Calculated properties

## cubic Na₉NTe₃ (No. 221)
DFT-HSE06 results
remark: doubtful
direction-averaged hole mass mh (harmonic mean): 1.496 m_e

## Kr (Fm-3m), at 8 GPa
MS1 results
remark: doubtful
direction-averaged hole mass mh (harmonic mean): 1.031 m_e

## monoclinic potassium chloroaurate (No. 14), +1.6% uniaxial strain along [010]
DFT-PBEsol results
remark: doubtful
direction-averaged hole mass mh (harmonic mean): 2.622 m_e

## rhombohedral MgHgSn₂O₆ (No. 146)
DFT-r2SCAN results
direction-averaged hole mass mh (harmonic mean): 2.112 m_e